Simulation summary

- Cd2ZnTe3 in Cc: HSE06 mean distance from Zn to its 4 nearest neighbours 2.672 Å
- monoclinic CuZnHgBSe4 in C2: r2SCAN mean distance from Zn to its 4 nearest neighbours 2.459 Å
- monoclinic ordered Mg0.6Zn0.4S0.2Se0.8 in C2: PBEsol mean distance from Zn to its 4 nearest neighbours 2.425 Å, mean distance from Mg to its 4 nearest neighbours 2.543 Å
- monoclinic ZnMoO4 in C2/c: PBEsol mean distance from Zn to its 4 nearest neighbours 2.037 Å
- monoclinic Hg2Mg2Zn2SSe5 in Cm: HSE06 mean distance from Zn to its 4 nearest neighbours 2.489 Å, mean distance from Mg to its 4 nearest neighbours 2.552 Å